Computed values

Ag3Cu5 in #8
functional: PET-MAD-S 1.6 (machine-learned potential)
E_form: 0.11 eV/atom

LiIrNiGa in #216
functional: DFT-PBEsol
E_form: -0.32 eV/atom

SnGeSi in #164
functional: rMS-RPBEl
remark: doubtful: it includes the strain energy of another functional's geometry
E_form: 0.16 eV/atom

C8H4F2O2 in #15
functional: r²SCAN+D3(BJ)-ATM
remark: doubtful: it includes the strain energy of another functional's geometry
E_form: -0.36 eV/atom

Mg2PdAl in #194
functional: DFT-PBEsol
E_form: -0.50 eV/atom

Ni3Nb2S8 in #164
functional: rVV10
remark: not the ground state
E_form: -0.62 eV/atom

HfZr2TiO8 in #139
functional: MACE-MPA-0 (machine-learned potential)
E_form: -3.35 eV/atom

Nb3Rh in Cmcm
functional: DFT-PBEsol
E_form: -0.22 eV/atom

TiS2 in #12
functional: vdW-DF2
E_form: -1.34 eV/atom
observed: TiS2 (hexagonal, P-3m1): formation enthalpy -407.1 kJ/mol, or -1.406 eV/atom (298 K)

AgAu2PdIn2 in #156
functional: DFT-PBEsol
E_form: -0.22 eV/atom

SnCd3SSe3 in I4mm
functional: DFT-HSE06
remark: doubtful: it includes the strain energy of another functional's geometry
E_form: -0.53 eV/atom

Co2B3 in #194
functional: PET-OMat-S (machine-learned potential)
E_form: -0.13 eV/atom